Formula & Space group & Case & Theory & Remark & Result \\
\hline
Zr$_2$Si & P31m & - & r²SCAN+SOC & - & density of states within about 0.4 eV of the Fermi level 0.735 states/eV per atom \\
Pd$_5$Ni & P4/mmm & (110)-oriented surface, thickness t = 7.7 Å & HISS & - & magnetic moment 0.50 μB/atom \\
HfTiMoNi & P4mm & - & rev-vdW-DF2 & doubtful: it includes the strain energy of another functional's geometry & formation energy -0.28 eV/atom \\
Ti$_2$Ir$_2$CoCuAl$_2$ & P$\bar{4}$m2 & neutral missing cobalt atom (v$_\text{Co}$), 32 atoms/cell & r²SCAN & - & density of states within about 0.4 eV of the Fermi level 0.464 states/eV per atom; spin polarisation near the Fermi level 23.79 %; net spin moment of the cell 2.349 μB; largest spin moment on one atom 1.451 μB \\
AgAl8 & I4/mmm & (100) surface, 12.8 Å film & r²SCAN+SOC & - & work function 4.22 eV \\
SnGeTe$_3$ & P$\bar{3}$1m & neutral missing tin atom (v$_\text{Sn}$), 30-atom simulation cell, with respect to the elemental phases & MACE-MPA-0 (machine-learned potential) & doubtful: it includes the strain energy of another functional's geometry & formation energy 1.60 eV \\
La$_3$YPo$_4$ & Pm$\bar{3}$m & - & r²SCAN & - & density of states within about 0.4 eV of the Fermi level 0.736 states/eV per atom; highest zone-centre vibration of the computed cell 133.8 cm⁻¹ \\
ordered Ge$_{0.0625}$Si$_{0.9375}$ & R3 & aluminum incorporated on the silicon sublattice (Al$_\text{Si}$) (site 5 of 7), 1 in every 30 substituted & HSE & doubtful & density of states within about 0.4 eV of the Fermi level 0.123 states/eV per atom \\
Ba4Ag2N & P21/m & (010) surface, 3.8 Å film & MS-PBEl & doubtful: the cells may differ in a second way, such as a distortion that only some of them made, so their differences needn't come from the stated change & density of states within about 0.2 eV of the Fermi level 1.073 states/eV per atom \\
Ca$_2$IrInN & P4/mmm & platinum incorporated on the iridium sublattice (Pt$_\text{Ir}$), 1 in every 6 substituted & r²SCAN+rVV10 & - & density of states within about 0.4 eV of the Fermi level 0.437 states/eV per atom \\
SrMg2SnSi & I4mm & - & PET-MAD-S 1.6 (machine-learned potential) & - & elastic constant C44 33.15 GPa; Poisson's ratio (Hill average) 0.203; longitudinal speed of sound in a polycrystal 4.940 km/s; transverse speed of sound in a polycrystal 3.015 km/s; elastic Debye temperature 338.7 K \\
TiV$_4$Pt$_5$ & P4/mmm & (110)-oriented surface, thickness t = 7.6 Å & GGA-PBEsol & - & surface energy 2.90 J/m2 \\